DFT results

| Formula | Symmetry | Case | Method | Result |
|---|---|---|---|---|
| AgO | C2/c | (111̄) slab | PBEsol | surface energy per unit area 0.75 J m⁻² |
| Y2Mo4O15 | P21/c | - | r2SCAN | maximum directional lattice thermal conductivity at 300 K from the Boltzmann transport equation with r2SCAN 1.33 W/mK |
| Ta₃Mo₄Sb | R3 | - | r2SCAN | magnetic moment 0.00 μB/atom |
| MgS₂ | Pa3̄ | - | r2SCAN | crystallographic density D_x 2.59 g/cm³; decomposition energy (negative if stable) 2 meV atom⁻¹; atomization energy per atom 3.64 eV/atom |
| Ga₃AlAs₄ | I4̄2m | (102) slab | r2SCAN | IP 5.29 eV |
| TaMoAs2 | P-6m2 | (20-23) surface | r2SCAN | surface energy per unit area 1.72 J m⁻² |
| Mg₂TiO₃ | R3̄m | - | r2SCAN | lattice contribution to the thermal conductivity along a at 300 K (Boltzmann transport, r2SCAN functional) 42.61 W/mK; component of the lattice thermal conductivity tensor along b at 300 K (DFT-r2SCAN, BTE) 42.61 W/mK; phonon thermal conductivity along the c axis at 300 K from r2SCAN Boltzmann transport calculations 22.37 W/mK; mean free path above which phonons carry half of the heat at 300 K (Boltzmann transport, r²SCAN) 28.9 nm; directionally averaged lattice thermal conductivity κ_l at 300 K for a monoisotopic composition (Peierls–Boltzmann equation, r2SCAN) 41.73 W/mK; fractional four-phonon contribution to the inverse lifetime of heat-carrying phonons at 300 K from Boltzmann transport theory at the r2SCAN level 7.0 % |
| SrPbLa₂Ni₂Ru₂O₁₂ | P1 | - | HSE06 | calculated bandgap 2.18 eV |
| LaAg₆Cd₅ | I4₁/a | - | r2SCAN | crystallographic density D_x 8.99 g/cm³; decomposition energy (negative if stable) 24 meV atom⁻¹; atomization energy per atom 2.36 eV/atom; density of states at the Fermi level 0.43 per eV per atom |
| Li₄Al₃NbO₈ | R3m | start: r²SCAN | G0W0@r²SCAN | lowest direct E_g^QP (G0W0 from r2SCAN) 3.25 eV; difference between the direct and fundamental band gaps (G0W0 from r2SCAN) 0.05 eV |
| KBaBiHgO6 | F-43m | - | r2SCAN | crystallographic density D_x 7.54 g/cm³; decomposition energy (negative if stable) 194 meV atom⁻¹; atomization energy per atom 3.44 eV/atom; density of states at the Fermi level 0.29 per eV per atom |
| Ge₅P₁₂Se₅ | P2₁/m | - | r²SCAN+rVV10 | magnetic moment 0.00 μB/atom |
| TiGeWO₆ | Cmmm | - | HSE06, on the structure from r²SCAN, of the electrons alone, at long wavelengths | birefringence magnitude 1.304; optical refractive index 2.842 |
| Ti₃Nb₂C₃N₂ | R3̄m | - | linear response in PBEsol | electron-phonon coupling parameter λ_el-ph 0.62 |
| Mo₂O₅Cl₂ | Cmc2₁ | - | r²SCAN with independent particles and HSE06's gap, at 589 nm | refractive-index anisotropy Δn at 589 nm (when below the direct energy gap) 0.420; n at 589 nm (for ħω < direct E_g) 2.33 |
| Ta₂W₃Si₁₀ | I4/mmm | - | HSE06 | calculated bandgap 0.00 eV |
| Pb₃Sn | P4/mmm | - | r²SCAN+rVV10 | E_f 0.05 eV/atom |
| Ba4Ca2Si3O9(CN2)3 | C2/c | - | PBE0 | calculated bandgap 5.46 eV |
| RuN₃F₂ | P1̄ | - | r²SCAN+rVV10 | cell volume per atom 14.8 Å^3/atom |
| V₁₁RuSi₄ | I4̄2m | spin-orbit: if heavy | isotropic Eliashberg theory in r²SCAN | isotropic Eliashberg T_c 14.3 K |
| MgV₂S₄ | Pnnm | - | r²SCAN+rVV10 | largest local moment 1.14 μ_B; μ_0M 0.00 T; min(E_non-FM) − E_FM -58 meV per magnetic atom |
| MgScAlO₄ | Imma | - | r2SCAN | crystallographic density D_x 3.55 g/cm³; atomization energy per atom 6.31 eV/atom |
| TeI₂ | Pnnm | - | r2SCAN | bulk modulus K 9 GPa |
| TiTa2Re2 | I4/mmm | (103) surface | PBEsol | surface energy per unit area 3.38 J m⁻² |